Computed values

bare tetragonal SrTiO3(001), TiO2-ended, ordered monolayer of the amine C12H27N (R-NH2 → RNH2*, R = dodecyl), 3.3 molecules per nm², 1 per cell | rev-vdW-DF2 (remark: this kind of calculation missed its lab check) | monolayer thickness (from the uncoated surface's top atom to the molecules', not counting H): 10.8 Å
bare rutile SnO2(110), ordered monolayer of the thiol C11H22S (R-SH → RS* + H*, R = undec-10-enyl, H* on a surface anion), coverage 2.33 molecules nm⁻², 1 per surface cell | rev-vdW-DF2 (remark: this kind of calculation missed its lab check; sensitive to the slab's thickness) | monolayer thickness (from the uncoated surface's top atom to the molecules', not counting H): 7.0 Å
wurtzite ZnO, clean (10-10) surface, ordered monolayer of the amine C8H19N (R-NH2 → RNH2*, R = octyl), coverage 2.98 molecules nm⁻², 1 per surface cell | rev-vdW-DF2 (remark: this kind of calculation missed its lab check) | monolayer thickness (from the uncoated surface's top atom to the molecules', not counting H): 6.8 Å
bare m-ZrO2(-111) surface, ordered monolayer of the alcohol C8H18O (R-OH → RO* + H*, R = octyl, H* on a surface anion), coverage 2.25 molecules nm⁻², 1 per surface cell | rev-vdW-DF2 (remark: this kind of calculation missed its lab check) | monolayer thickness (from the uncoated surface's top atom to the molecules', not counting H): 4.3 Å
clean Pt(111), ordered monolayer of the phosphonic acid C6H2F5O3P (R-PO(OH)2 → RPO3H* + ½ H2, R = pentafluorophenyl), coverage 4.28 molecules nm⁻², 2 per surface cell | rev-vdW-DF2 (remark: this kind of calculation missed its lab check) | monolayer thickness (from the uncoated surface's top atom to the molecules', not counting H): 8.5 Å
clean NiAl(110) surface, ordered monolayer of the thiol C11H22S (R-SH → RS* + ½ H2, R = undec-10-enyl), coverage 4.33 molecules nm⁻², 1 per surface cell | rev-vdW-DF2 (remark: this kind of calculation missed its lab check) | monolayer thickness (from the uncoated surface's top atom to the molecules', not counting H): 11.7 Å
clean Ir(111), ordered monolayer of the phosphonic acid C8H19O3P (R-PO(OH)2 → RPO3* + H2, R = octyl), coverage 5.24 molecules nm⁻², 1 per surface cell | rev-vdW-DF2 (remark: this kind of calculation missed its lab check) | monolayer thickness (from the uncoated surface's top atom to the molecules', not counting H): 12.2 Å
bare RuO2(110), ordered monolayer of the alcohol C12H26O (R-OH → RO* + H*, R = dodecyl, H* on a surface anion), 3.4 molecules per nm², 2 per cell | rev-vdW-DF2 (remark: this kind of calculation missed its lab check; r2SCAN+rVV10's magnetism here may be an artefact; without spin, though the layer may be magnetic) | monolayer thickness (from the uncoated surface's top atom to the molecules', not counting H): 9.9 Å